RuZrNbN₂ [R3m]
functional: PET-OMat-S (machine-learned potential)
energy of formation: -0.81 eV/atom

TiTaCo₄Ni₂ [Pmm2]
functional: PET-OMat-S (machine-learned potential)
energy of formation: -0.31 eV/atom

Sc₃RuCo₂Ga₃ [P-62m]
functional: r²SCAN
remark: doubtful
energy of formation: -0.51 eV/atom

Sc₄PdAg₃ [P4/mmm]
functional: r²SCAN
energy of formation: -0.45 eV/atom